Computed values

Within r2SCAN, a Zn atom (bonded to 4 O; 3.67 Å from the defect) at an O vacancy holding one H (charge -1; as H on metal; the missing O was bonded to 2 In and 2 Zn; nearest metals Zn at 1.8 Å, Zn at 2.0 Å, In at 2.3 Å, In at 2.7 Å and Zn at 3.4 Å) in amorphous In-Zn oxide (In:Zn = 1:5) (remark: not checked against measurements; a learned potential made the glass; it may ionize in a larger cell; metals trap two of the electrons, and in HSE06 such forms are almost never as stable as charge +1; without the cell's charged background, about 0.2 eV higher per unit of positive charge; with the core hole its sign may differ) is found to have a Zn 1s binding energy shift in the initial-state approximation, relative to the Zn mean in the pristine film of 0.07 eV and a Zn 1s BE shift (initial state only, same atom, defective minus pristine) of -0.11 eV.